Simulation summary

With HSE06, we obtain for interstitial H near the interface of pseudomorphic Ge on Si(001) (0.0 Å into the Si from interface 1, bonded to 1 Ge + 1 Si at charge +1, bonded to 1 Si at charge -1, Fermi level at the VBM of Ge, against H2 molecules) (remark: one site in one model; not checked against measurements) an E^f (q = +1) of 1.79 eV, an E^f (q = 0) of 1.92 eV and an E^f (q = -1) of 1.59 eV. Calculations on interstitial H near the Si(111)/SiO2 interface (position 0.8 Å into a-SiO2 from interface 2, 1 O nearest neighbours at charge +1, 1 Si nearest neighbours at charge -1, E_F at the top of the Si valence band, chemical potential set by H2 molecules) with HSE06 (remark: one site in one model; its rebonding leaves an atom further out short of a bond; not checked against measurements) yield an E^f (q = 0) of 1.36 eV. With RPBE//rev-vdW-DF2, we obtain for Al(CH3CH(CH2)CH3)(CH2CHCH2)/NiAl(100) (Al-terminated) (remark: the same calculation in rev-vdW-DF2 missed its lab check) an E_form (ref. Al(s), CH4(g), H2(g)) of 5.38 eV. Calculations on atomic Ni adsorbed on Ni-terminated δ-Ni2Si(100) (axes b < a < c) precovered with 15.3 Si per nm² (1.05 nm² cell) with RPBE//rev-vdW-DF2 (remark: the same calculation in rev-vdW-DF2 missed its lab check on clean surfaces) yield a formation energy with respect to Ni(s) of -0.50 eV and a coverage-induced change in adsorption energy from the clean surface (positive if weaker) of -0.42 eV. Calculations on an In vacancy near the interface of In0.5Ga0.5As strained in-plane to the InP(001) lattice (0.8 Å into the InP from interface 1, at a site bonded to 2 As + 2 P, Fermi level at the VBM of In0.5Ga0.5As, against tetragonal In) with HISS (remark: one site in one model; a hybrid's energy for a metal is a doubtful reference; not checked against measurements) yield an E^f (q = -2) of 5.38 eV and an E^f (q = -3) of 6.16 eV. Calculations on cyclo[CCH2CH2CHCHCH2CH2CH] adsorbed on Ir(100) with r2SCAN+rVV10//rev-vdW-DF2 (remark: the same calculation in rev-vdW-DF2 missed its lab check; some starts fell apart, so it may be short-lived) yield a formation energy relative to CH4(g) and H2(g) of 6.27 eV. With optB88-vdW//rev-vdW-DF2, we obtain for CHCHCHCHCCH adsorbed on Cu(111) (remark: the same calculation in rev-vdW-DF2 missed its lab check) a formation energy relative to CH4(g) and H2(g) of 8.66 eV. Calculations on atomic Si adsorbed on Si-terminated C54-TiSi2(111) precovered with 8.8 Si per nm² (supercell area of 1.82 nm²) with RPBE//rev-vdW-DF2 (remark: the same calculation in rev-vdW-DF2 missed its lab check on clean surfaces; the search may have missed a lower arrangement of the layer) yield a formation energy relative to SiH4(g) and H2(g) of 0.05 eV. Calculations on CHC(C)O adsorbed on Al/Ru-terminated RuAl(110) with optB88-vdW//rev-vdW-DF2 (remark: the same calculation in rev-vdW-DF2 missed its lab check) yield a formation energy relative to CH4(g), H2O(g) and H2(g) of 4.32 eV. Calculations on a Ga-site vacancy close to the interface of SiO2 on the polar Al0.25Ga0.75N faces (3.9 Å into the Al0.25Ga0.75N from interface 2, the N face, (000-1), of Al0.25Ga0.75N against SiO2, at a site bonded to 4 N, Fermi level at the VBM of Al0.25Ga0.75N, against α-Ga) with HSE06 (remark: one site in one model; a hybrid's energy for a metal is a doubtful reference; not checked against measurements) yield an E^f (q = 0) of 7.81 eV and an E^f (q = -1) of 9.28 eV. Calculations on interstitial oxygen in amorphous gallium zinc oxide (Ga:Zn = 5:1) (site hosting a peroxide anion at net defect charge 0, cation–O distances 1.98 Å (Ga) and 2.02 Å (Zn) for one atom, 1.89 Å (Ga) and 2.06 Å (Zn) for the other, electron chemical potential at the CBM, ½O2 reference state) with DD-PBE0 (remark: a learned potential made the glass; not checked against measurements, and a related check on crystals missed; one site in one model) yield a defect formation energy E^f[X^q] for q = -2 of -3.38 eV. Calculations on SiH2Cl adsorbed on Si-terminated tetragonal MoSi2(112) precovered with 3.6 (Cp) per nm² (supercell area of 1.65 nm²) with r2SCAN+rVV10//rev-vdW-DF2 (remark: the same calculation in rev-vdW-DF2 missed its lab check on clean surfaces; the search may have missed a lower arrangement of the layer) yield a formation energy relative to SiH4(g), HCl(g) and H2(g) of -0.88 eV. With HSE06, we obtain for a C vacancy near the interface of SiO2 on 4H-SiC(1-100) (0.2 Å into the 4H-SiC from interface 1, at a site bonded to 1 O + 3 Si, Fermi level at the VBM of 4H-SiC, against graphite) (remark: one site in one model; the defect moves or rebonds away from this site; not checked against measurements) an E^f (q = +2) of -3.24 eV. Calculations on adsorbed Al(C2H5)2 on Al-terminated Ni2Al3(10-11) with RPBE//rev-vdW-DF2 (remark: the same calculation in rev-vdW-DF2 missed its lab check) yield an E_form (ref. Al(s), CH4(g), H2(g)) of 2.89 eV. With HSE06, we obtain for an In vacancy close to the interface between Al2O3 and the In-terminated InP(001) surface (9.4 Å into the InP from interface 2, the lower cation-terminated (001) face of InP against Al2O3, at a site bonded to 4 P, Fermi level at the VBM of InP, against tetragonal In) (remark: one site in one model; the defect moves or rebonds away from this site; a hybrid's energy for a metal is a doubtful reference; not checked against measurements) an E^f (q = +1) of 2.59 eV, an E^f (q = 0) of 3.82 eV and an E^f (q = -1) of 5.12 eV. Calculations on CH3NC(CH2)NCH2 adsorbed on the Al/Cu-terminated (101) surface of θ-CuAl2 with RPBE//rev-vdW-DF2 (remark: the same calculation in rev-vdW-DF2 missed its lab check) yield a formation energy relative to CH4(g), NH3(g) and H2(g) of 6.13 eV.